DFT results

HSE06-D3(BJ)//r2SCAN+rVV10 gives the etch reaction ScF3(s) + CH3COOH(g) → ScF2(CH3COO)(g) + HF(g) of crystalline ScF₃ (Pm-3m) (remark: only r2SCAN+rVV10 has a lab check's verdict) a ΔE_rxn per atom removed (overall reaction) of 3.22 eV.

r2SCAN+rVV10 predicts that the etch reaction ZrF4(s) + 3 Htfac(g) → ZrF(tfac)3(g) + 3 HF(g) (tfac = trifluoroacetylacetonate) of crystalline ZrF₄ (C2/c) has a ΔE_rxn per atom removed (overall reaction) of 2.26 eV.

rev-vdW-DF2//r2SCAN+rVV10 gives the etch reaction 1/2 Al2O3(s) + 3 iPrOH(g) → Al(OiPr)3(g) + 1.5 H2O(g) of crystalline Al₂O₃ (R-3c) (remark: only r2SCAN+rVV10 has a lab check's verdict) a ΔE_rxn per atom removed (overall reaction) of 2.08 eV.

ωB97M-V//r2SCAN+rVV10 predicts that the reaction Hf* + 4 F* + Hacac(g) → Hf vacancy + HfF3(acac)(g) + HF(g) at a top Hf atom (originally bonded to 6 F) on (-111) HfF₄ surface (surface area of 1.78 nm² per cell) (remark: r2SCAN+rVV10 missed its lab check on which materials etch) has a ΔE_rxn per atom removed (overall reaction) of 2.57 eV.

ωB97M-V//r2SCAN+rVV10 predicts that the etch reaction SnF4(s) + 4 C2H6(g) → Sn(C2H5)4(g) + 4 HF(g) of bulk SnF4 (I4/mmm) (remark: only r2SCAN+rVV10 has a lab check's verdict) has a ΔE_rxn per atom removed (overall reaction) of 5.06 eV.

HSE06-D3(BJ)//r2SCAN+rVV10 gives the etch reaction CdF2(s) + 2 CO(g) → CdF2(CO)2(g) of crystalline CdF₂ (Fm-3m) (remark: only r2SCAN+rVV10 has a lab check's verdict) a ΔE_rxn per atom removed (overall reaction) of 2.55 eV.

r2SCAN+rVV10 gives the reaction Mg* + 2 F* + 2 CH3OH(g) → Mg vacancy + Mg(OCH3)2(g) + 2 HF(g) at a top Mg atom (originally bonded to 5 F) on (110) MgF₂ surface (surface area of 1.58 nm² per cell) (remark: this method missed its lab check on which materials etch) a ΔE_rxn per atom removed (overall reaction) of 7.56 eV.

r2SCAN+rVV10 predicts that the reaction Zn* + 2 F* + 2 CH3OH(g) → Zn(OCH3)2(g) + 2 HF(g) at the added Zn atom (originally bonded to 5 F) on ZnF₂(110) with an extra ZnF₂ formula unit (surface area of 1.65 nm² per cell) (remark: this method missed its lab check on which materials etch) has a ΔE_rxn per atom removed (overall reaction) of 3.34 eV.

rev-vdW-DF2//r2SCAN+rVV10 gives the reaction Zr* + 4 F* + Htfac(g) → Zr vacancy + ZrF3(tfac)(g) + HF(g) (tfac = trifluoroacetylacetonate) at a top Zr atom (originally bonded to 6 F; already out on the surface, 6.4 Å from its lattice site) on fluorinated monoclinic ZrO₂(-111) surface at a F coverage of 18.0 nm⁻² (1.33 nm² cell of a rebuilt version of the surface) (remark: r2SCAN+rVV10 missed its lab check on which materials etch; the surface has many rebuilt forms, and lower ones may exist; the surface is metastable, as it has a lower form) a ΔE_rxn per atom removed (overall reaction) of 2.00 eV.

HSE06-D3(BJ)//r2SCAN+rVV10 gives the reaction Ga* + 3 F* + 3 NH3(g) → Ga vacancy + Ga(NH2)3(g) + 3 HF(g) at a top Ga atom (originally bonded to 3 F and 2 O) on fluorinated β-Ga2O3(010), with 11.6 F per nm² (1.37 nm² cell) (remark: r2SCAN+rVV10 missed its lab check on which materials etch; the surface is metastable, as it has a lower form) a ΔE_rxn per atom removed (overall reaction) of 5.60 eV.

ωB97M-V//r2SCAN+rVV10 predicts that the reaction Ti* + 4 F* + 3 HCOOH(g) → Ti vacancy + TiF(HCOO)3(g) + 3 HF(g) at a top Ti atom (originally bonded to 4 O and 2 F) on anatase TiO₂(101) covered with 10.3 F per nm² (surface area of 1.16 nm² per cell) (remark: r2SCAN+rVV10 missed its lab check on which materials etch) has a ΔE_rxn per atom removed (overall reaction) of 4.68 eV.

r2SCAN+rVV10 gives the reaction Sn* + 4 F* + PEt3(g) → Sn vacancy + SnF4(PEt3)(g) at a top Sn atom (originally bonded to 5 O and 1 F) on fluorinated rutile SnO₂(110) slab with 9.3 surface F per nm² (surface area of 1.29 nm² per cell) (remark: not checked against measurements; sensitive to the slab's thickness) a ΔE_rxn per atom removed (overall reaction) of 4.24 eV.

RPBE//r2SCAN+rVV10 gives the reaction Cu* + Cl* + CH4(g) → Cu vacancy + Cu(CH3)(g) + HCl(g) at a top Cu atom (originally bonded to 3 Cl) on (110) CuCl surface (surface area of 1.60 nm² per cell) (remark: r2SCAN+rVV10 missed its lab check on which materials etch; the whole slab distorted, so it may not be the real surface) a ΔE_rxn per atom removed (overall reaction) of 2.85 eV.

RPBE//r2SCAN+rVV10 predicts that the etch reaction 1/2 La2O3(s) + 3 HCl(g) + TMEDA(g) → LaCl3(TMEDA)(g) + 1.5 H2O(g) (TMEDA = tetramethylethylenediamine) of bulk La2O3 (P-3m1) (remark: only r2SCAN+rVV10 has a lab check's verdict) has a ΔE_rxn per atom removed (overall reaction) of -1.93 eV.

rev-vdW-DF2//r2SCAN+rVV10 predicts that the reaction Fe* + 2 HCl(g) + 2 CO(g) → FeCl2(CO)2(g) + H2(g) at the added Fe atom (originally bonded to 4 Fe) on Fe(110) with an adatom (1.44 nm² cell) (remark: not checked against measurements) has a ΔE_rxn per atom removed (overall reaction) of -1.68 eV.

r2SCAN+rVV10 predicts that the reaction Ni* + 2 HCl(g) + TMEDA(g) → NiCl2(TMEDA)(g) + H2(g) (TMEDA = tetramethylethylenediamine) at the added Ni atom (originally bonded to 3 Ni) on Ni(111) with an adatom (1.30 nm² cell) (remark: not checked against measurements) has a ΔE_rxn per atom removed (overall reaction) of -2.71 eV.

r2SCAN+rVV10 predicts that the reaction Co* + 2 HCl(g) + 2 pyridine(g) → Co vacancy holding 2 H + CoCl2(py)2(g) (py = pyridine) at a top Co atom (originally bonded to 5 O) on bare CoO(100) (1.42 nm² cell) (remark: not checked against measurements; a structure isn't fully relaxed) has a ΔE_rxn per atom removed (overall reaction) of -2.64 eV.

RPBE//r2SCAN+rVV10 predicts that the reaction Y* + 3 F* + 2 Al(CH3)3(g) → YF(CH3)2(g) + 2 AlF(CH3)2(g) at the added Y atom (originally bonded to 6 F) on YF₃(010) with an extra YF₃ formula unit (surface area of 1.66 nm² per cell) (remark: r2SCAN+rVV10 missed its lab check on which materials etch) has a ΔE_rxn per atom removed (overall reaction) of 3.13 eV.

r2SCAN+rVV10 gives the etch reaction GaF3(s) + 3 H(Me2amd)(g) → Ga(Me2amd)3(g) + 3 HF(g) (Me2amd = N,N'-dimethylacetamidinate) of crystalline GaF₃ (R-3c) a ΔE_rxn per atom removed (overall reaction) of 3.00 eV.

RPBE//r2SCAN+rVV10 gives the reaction Pb* + 2 F* + SiCl4(g) → Pb vacancy + PbFCl(g) + SiFCl3(g) at a top Pb atom (originally bonded to 7 F) on β-PbF2(111) (1.35 nm² cell) (remark: r2SCAN+rVV10 missed its lab check on which materials etch; may include a rearrangement of the surface; the vacancy's form may be peculiar to r2SCAN+rVV10) a ΔE_rxn per atom removed (overall reaction) of 2.11 eV.

RPBE//r2SCAN+rVV10 gives the etch reaction W(s) + CO(g) → W(CO)(g) of bulk W (Im-3m) (remark: not checked against measurements) a ΔE_rxn per atom removed (overall reaction) of 6.28 eV.

RPBE//r2SCAN+rVV10 predicts that the reaction La* + 3 F* + 3 CH3SH(g) → La vacancy + La(SCH3)3(g) + 3 HF(g) at a top La atom (originally bonded to 9 F) on (0001) LaF₃ surface (surface area of 1.33 nm² per cell) (remark: r2SCAN+rVV10 missed its lab check on which materials etch) has a ΔE_rxn per atom removed (overall reaction) of 6.05 eV.

ωB97M-V//r2SCAN+rVV10 predicts that the reaction Y* + 3 HCl(g) + 2 CH3CN(g) → Y vacancy holding 3 H + YCl3(CH3CN)2(g) at a top Y atom (originally bonded to 5 O) on clean Y₂O₃(111), bixbyite (D5_3) structure (surface area of 1.94 nm² per cell) (remark: not checked against measurements) has a ΔE_rxn per atom removed (overall reaction) of -2.32 eV.

ωB97M-V//r2SCAN+rVV10 gives the reaction Zr* + 4 F* + 3 CH3OH(g) → Zr vacancy + ZrF(OCH3)3(g) + 3 HF(g) at a top Zr atom (originally bonded to 6 F) on β-ZrF₄ (-111) surface (surface area of 1.80 nm² per cell) (remark: r2SCAN+rVV10 missed its lab check on which materials etch) a ΔE_rxn per atom removed (overall reaction) of 4.03 eV.